{"formula": "amorphous In-Ga-Zn oxide (In:Ga:Zn = 1:3:6)", "case": "O atom (bonded to 1 In, 1 Ga and 1 Zn; 2.90 Å from the defect) at an O vacancy (charge 0; the missing O was bonded to 1 Ga and 3 Zn; nearest metals Zn at 1.5 Å, Ga at 1.5 Å, Zn at 2.0 Å, Zn at 2.3 Å and Zn at 3.4 Å)", "xc": "HSE06 on r2SCAN geometries", "remark": "such values missed their lab check; a learned potential made the glass", "quadrupole coupling C_Q of ¹⁷O [MHz]": 5.89}
{"formula": "amorphous In-Ga-Zn oxide (In:Ga:Zn = 1:1:2)", "case": "O atom (bonded to 2 In and 2 Zn; 2.55 Å from the defect) at an O vacancy holding one H (charge -1; as H on metal; the missing O was bonded to 3 In and 1 Zn; nearest metals Zn at 1.9 Å, In at 2.2 Å, In at 2.6 Å, In at 3.1 Å and Zn at 3.7 Å)", "xc": "DFT (r2SCAN)", "remark": "such values missed their lab check; a learned potential made the glass; metals trap two of the electrons, and in HSE06 such forms are almost never as stable as charge +1; includes a lasting rearrangement of the glass", "quadrupole coupling C_Q of ¹⁷O [MHz]": 1.74, "field-gradient asymmetry η": 0.60}
{"formula": "a-InGaZnO4 model prepared by cooling at 270 K/ps", "case": "O atom (bonded to 1 In, 1 Ga and 1 Zn; 2.11 Å from the defect) at interstitial H (charge -1; as a hydroxyl; nearest metals Zn at 2.4 Å, Zn at 2.5 Å, Ga at 2.5 Å, Zn at 2.9 Å and Zn at 3.1 Å)", "xc": "LAK on r2SCAN geometries", "remark": "such values missed their lab check; a learned potential made the glass; metals trap two of the electrons, and in HSE06 such forms are almost never as stable as charge +1", "quadrupole coupling C_Q of ¹⁷O [MHz]": -3.50}
{"formula": "amorphous In-Zn-O with In:Zn = 1:3", "case": "O atom (bonded to 4 Zn; 3.45 Å from the defect) at an O vacancy holding one H (charge -1; as H on metal; the missing O was bonded to 1 In and 3 Zn; nearest metals Zn at 1.9 Å, Zn at 2.0 Å, Zn at 2.1 Å, In at 2.1 Å and Zn at 3.0 Å)", "xc": "HSE06 on r2SCAN geometries", "remark": "such values missed their lab check; a learned potential made the glass; it may ionize in a larger cell; metals trap two of the electrons, and in HSE06 such forms are almost never as stable as charge +1", "quadrupole coupling C_Q of ¹⁷O [MHz]": 2.42}
{"formula": "non-crystalline In–Ga–Zn oxide with [In]:[Ga]:[Zn] = 2:1:1", "case": "O atom (bonded to 3 In and 1 Ga at 1.97 to 2.17 Å), pristine, quenched model 2", "xc": "LAK on r2SCAN geometries", "remark": "such values missed their lab check; a learned potential made the glass", "quadrupole coupling C_Q of ¹⁷O [MHz]": 2.54}
{"formula": "amorphous Ga-Zn-O with Ga:Zn = 5:1", "case": "O atom (bonded to 2 Ga and 1 Zn; 2.82 Å from the defect) at an O vacancy holding two H (charge 0; as two H on metals; the missing O was bonded to 3 Ga; nearest metals Ga at 1.6 Å, Ga at 2.0 Å, Ga at 2.1 Å, Ga at 3.5 Å and Ga at 3.5 Å)", "xc": "HSE06 on r2SCAN geometries", "remark": "such values missed their lab check; a learned potential made the glass", "quadrupole coupling C_Q of ¹⁷O [MHz]": 2.96}
{"formula": "non-crystalline In–Ga–Zn oxide with [In]:[Ga]:[Zn] = 4:1:1", "case": "O atom (bonded to 3 In and 1 Zn; 2.57 Å from the defect) at an O vacancy holding one H (charge -1; as H on metal; the missing O was bonded to 4 In; nearest metals Ga at 1.7 Å, In at 1.7 Å, In at 1.8 Å, In at 3.2 Å and Zn at 3.6 Å)", "xc": "DFT (r2SCAN)", "remark": "such values missed their lab check; a learned potential made the glass; it may ionize in a larger cell; metals trap two of the electrons, and in HSE06 such forms are almost never as stable as charge +1", "quadrupole coupling C_Q of ¹⁷O [MHz]": 1.44, "field-gradient asymmetry η": 0.60}
{"formula": "non-crystalline In–Ga–Zn oxide with [In]:[Ga]:[Zn] = 1:1:4", "case": "O atom (bonded to 1 In, 2 Ga and 1 Zn; 3.01 Å from the defect) at an O vacancy holding one H (charge +1; as H on metal; the missing O was bonded to 1 Ga and 3 Zn; nearest metals Ga at 1.7 Å, Zn at 1.9 Å, Zn at 2.5 Å, Zn at 2.6 Å and Zn at 3.2 Å)", "xc": "DFT (r2SCAN)", "remark": "such values missed their lab check; a learned potential made the glass; includes a lasting rearrangement of the glass", "quadrupole coupling C_Q of ¹⁷O [MHz]": 1.38, "field-gradient asymmetry η": 0.86}